Computed values

Task: estimate the r2SCAN result for Cu3Au-type ZrPt3.
Answer: wavelength of the dip in reflectivity 550 nm and R_min at the reflectivity dip 55 %

Q: What does r2SCAN give for Sc4RuIr2 in R-3m?
A: The wavelength of the dip in reflectivity is 490 nm and the R_min at the reflectivity dip is 37 %.

Task: estimate the r2SCAN result for LiNi6Si6 in P6/mmm.
Answer: wavelength of the dip in reflectivity 470 nm and R_min at the reflectivity dip 39 %

Q: What does r2SCAN give for V3NiRu4 in I4/mmm?
A: The wavelength of the dip in reflectivity is 500 nm and the R_min at the reflectivity dip is 63 %.

Q: What does r2SCAN give for CuScTiS4 in Imma?
A: The wavelength of the dip in reflectivity is 420 nm and the R_min at the reflectivity dip is 24 %.

Task: estimate the r2SCAN result for Ti4ZnC3 in P63/mmc.
Answer: wavelength of the dip in reflectivity 670 nm and R_min at the reflectivity dip 40 %

Task: estimate the r2SCAN result for Zr3Ru3Ge2Si in P-62m.
Answer: wavelength of the dip in reflectivity 520 nm and R_min at the reflectivity dip 50 %

Task: estimate the r2SCAN result for Ca2RhGa12 in P4/mmm.
Answer: wavelength of the dip in reflectivity 660 nm and R_min at the reflectivity dip 56 %

Task: estimate the r2SCAN result for HoPtSn in P-62m.
Answer: wavelength of the dip in reflectivity 460 nm and R_min at the reflectivity dip 40 %

Q: What does r2SCAN give for YbRhIn in Pnma?
A: The wavelength of the dip in reflectivity is 420 nm and the R_min at the reflectivity dip is 50 %.

Q: What does r2SCAN give for NbFeRh6 in P4/mmm?
A: The wavelength of the dip in reflectivity is 700 nm and the R_min at the reflectivity dip is 66 %.

Q: What does r2SCAN give for Ir2TiAl in I4/mmm?
A: The wavelength of the dip in reflectivity is 650 nm and the R_min at the reflectivity dip is 46 %.

Q: What does r2SCAN give for Y3Zr3IrTe2 in P-62m?
A: The wavelength of the dip in reflectivity is 450 nm and the R_min at the reflectivity dip is 38 %.

Task: estimate the r2SCAN result for L12 ScAl3.
Answer: wavelength of the dip in reflectivity 420 nm and R_min at the reflectivity dip 58 %

Q: What does r2SCAN give for BaCa2Zn2Ge2 in R-3m?
A: The wavelength of the dip in reflectivity is 660 nm and the R_min at the reflectivity dip is 38 %.

Task: estimate the r2SCAN result for BaAl2Sn2 in P4/nmm.
Answer: wavelength of the dip in reflectivity 690 nm and R_min at the reflectivity dip 53 %

Q: What does r2SCAN give for Ru5AlSi4 in P4/mmm?
A: The wavelength of the dip in reflectivity is 690 nm and the R_min at the reflectivity dip is 31 %.

Task: estimate the r²SCAN+rVV10 result for ordered La2AsSe0.5S0.5 in Imma.
Answer: wavelength of the dip in reflectivity 390 nm and R_min at the reflectivity dip 24 %

Task: estimate the r2SCAN result for FeCo2Ir in P4/mmm.
Answer: wavelength of the dip in reflectivity 410 nm and R_min at the reflectivity dip 57 %

Task: estimate the r2SCAN result for Sr2YScS4 in P2/m.
Answer: wavelength of the dip in reflectivity 490 nm and R_min at the reflectivity dip 4 %

Task: estimate the r2SCAN result for Rh2AlSi in Cmcm.
Answer: wavelength of the dip in reflectivity 600 nm and R_min at the reflectivity dip 37 %

Q: What does r2SCAN give for ZrCu6Si2 in P4/mmm?
A: The wavelength of the dip in reflectivity is 570 nm and the R_min at the reflectivity dip is 47 %.

Q: What does r²SCAN+rVV10 give for Sr3ZnAl in Cmcm?
A: The wavelength of the dip in reflectivity is 520 nm and the R_min at the reflectivity dip is 49 %.

Q: What does r2SCAN give for LaCu3Al2 in Cmcm?
A: The wavelength of the dip in reflectivity is 650 nm and the R_min at the reflectivity dip is 52 %.

Q: What does r2SCAN give for MgZr2Rh2 in Immm?
A: The wavelength of the dip in reflectivity is 510 nm and the R_min at the reflectivity dip is 46 %.

Task: estimate the r2SCAN result for Mg5InSn6 in Immm.
Answer: wavelength of the dip in reflectivity 420 nm and R_min at the reflectivity dip 76 %

Q: What does r²SCAN+rVV10 give for KHg2F6 in C2/m?
A: The wavelength of the dip in reflectivity is 470 nm and the R_min at the reflectivity dip is 7 %.

Q: What does r²SCAN+rVV10 give for BiSn4Te5 in I4/m?
A: The wavelength of the dip in reflectivity is 500 nm and the R_min at the reflectivity dip is 70 %.

Q: What does r2SCAN give for Ca2PtZn4Ga3 in P-4m2?
A: The wavelength of the dip in reflectivity is 630 nm and the R_min at the reflectivity dip is 61 %.

Task: estimate the r2SCAN result for AgGaAl in P3m1.
Answer: wavelength of the dip in reflectivity 520 nm and R_min at the reflectivity dip 76 %

Q: What does r2SCAN give for LaHfRh in P4/nmm?
A: The wavelength of the dip in reflectivity is 550 nm and the R_min at the reflectivity dip is 46 %.

Task: estimate the r2SCAN result for Sr2PdH6 in I4/mmm.
Answer: wavelength of the dip in reflectivity 390 nm and R_min at the reflectivity dip 9 %